When solid Ga(C9H15N2)2(Me) (C9H15N2 has SMILES CC(C)(C)NCc1ccc[n-]1) (molecular solid in P21/c, primitive cell of 8 formula units, assumed to pack like the corresponding aluminum compound) is calculated with r2SCAN+rVV10//rev-vdW-DF2 (remark: the same calculation in rev-vdW-DF2 missed its lab check on differences between like compounds), the static sublimation energy (no vibrations) is 141.6 kJ/mol and the sublimation enthalpy at 298 K (estimated as the static energy minus 2RT) is 136.6 kJ/mol.
We ran r2SCAN-D4//rev-vdW-DF2 on the sublimation 1/4 Ag4(C6H14PSSe)4(s) → AgC6H14PSSe(g) (C6H14PSSe has SMILES CC(C)P(=S)([Se-])C(C)C) (molecular solid with P21/c symmetry, 4-formula-unit primitive cell, idealized ordered version of a disordered crystal) (remark: the same calculation in rev-vdW-DF2 missed its lab check on differences between like compounds) and found that its static sublimation energy (no vibrations) is 226.5 kJ/mol and its sublimation enthalpy at 298 K (estimated as the static energy minus 2RT) is 221.5 kJ/mol.
When solid Ta(C5H15N2Si)(NtBu)(NMe2)2 (C5H15N2Si has SMILES CN(C)[N-][Si](C)(C)C) (crystal of discrete molecules packed in P21/c, 8 f.u. in the primitive cell) is calculated with r2SCAN+rVV10//rev-vdW-DF2 (remark: the same calculation in rev-vdW-DF2 missed its lab check on differences between like compounds), the static sublimation energy (no vibrations) is 118.4 kJ/mol and the sublimation enthalpy at 298 K (estimated as the static energy minus 2RT) is 113.4 kJ/mol.
When solid C4N4S4Si (SMILES S=C=N[Si](N=C=S)(N=C=S)N=C=S) (molecular crystal, space group I41/a, 8 formula units per primitive cell) is calculated with rev-vdW-DF2 (remark: this method missed its lab check on differences between like compounds; this functional's sublimation energies depend on the pseudopotentials), the static sublimation energy (no vibrations) is 111.5 kJ/mol, the sublimation enthalpy at 298 K is 107.3 kJ/mol, the energy to separate the crystal into unrelaxed molecules is 111.9 kJ/mol and the energy change of a free molecule on relaxing from its shape in the crystal is -0.4 kJ/mol.